DFT results

[HSE06 (partly with r2SCAN force constants) + T-matrix and Boltzmann transport] zincblende AlP in F-43m, no. 216, Sb substituting for Al, 1×10²⁰ cm⁻³ of defects in the +2 charge state, neglecting phonon-carrier scattering (remark: the same calculation in r2SCAN missed its lab check on dopants that give free carriers; the defect's scattering is probably a little low): ⟨τph-def⁻¹⟩ at 1 THz (IFC perturbation only) = 0.018 ns⁻¹, ⟨τph-def⁻¹⟩ at 1.5 THz (IFC perturbation only) = 0.12 ns⁻¹, ⟨τph-def⁻¹⟩ at 2 THz (IFC perturbation only) = 0.45 ns⁻¹, ⟨τph-def⁻¹⟩ at 3 THz (IFC perturbation only) = 3.8 ns⁻¹, ⟨τph-def⁻¹⟩ at 4 THz (IFC perturbation only) = 25 ns⁻¹, ⟨τph-def⁻¹⟩ at 6 THz (IFC perturbation only) = 17 ns⁻¹
[HSE06 on r2SCAN geometries] amorphous In-Ga-Zn oxide (In:Ga:Zn = 1:1:4), Zn atom (bonded to 5 O; to 4 O without the defect; 3.85 Å from the defect) at an O vacancy holding two H (charge +2; as one H on metal and a hydroxyl; the missing O was bonded to 2 Ga and 1 Zn; nearest metals Ga at 1.8 Å, Zn at 1.9 Å, Ga at 2.0 Å, Ga at 3.2 Å and Ga at 3.4 Å) (remark: such values missed their lab check; a learned potential made the glass): ⁶⁷Zn NMR quadrupolar coupling parameter C_Q = -19.1 MHz